DFT results

According to PBEsol, VMn$_2$Ga in Fm-3m, no. 225 (remark: doubtful) has a reflectance at 589 nm of 62.22 % and a refractive index at 193 nm of 1.285. According to r2SCAN+SOC, InAl3Sb2As2 in P1 (remark: doubtful: it includes the strain energy of another functional's geometry) has a formation energy of -0.37 eV/atom.